First-principles data

| crystal | space group | theory | remark | E_f [eV/atom] |
|---|---|---|---|---|
| Li2Eu | Fd-3m | r2SCAN | - | -0.02 |
| BaNi2In9 | P6/mmm | PBE | - | -0.20 |
| BaZrTe3 | P63/mmc | rSCAN | doubtful: it includes the strain energy of another functional's geometry | -1.37 |
| TaNbP2 | Imm2 | LDA | - | -1.06 |